Simulation summary

Q: What does B3LYP-D4/C-PCM with no outer waters give for aqueous [In(H2PO4)(H2O)5]²⁺ (octahedral, singlet, ligand bound by 1 phosphoryl O, protonated at phosphoryl O ×2; ligand, in any protonation state: phosphate)?
A: The bond length from In to the ligand's phosphoryl O is 2.123 Å, the minimum In–O(H2O) bond distance is 2.202 Å and the length of the longest indium–water bond is 2.230 Å.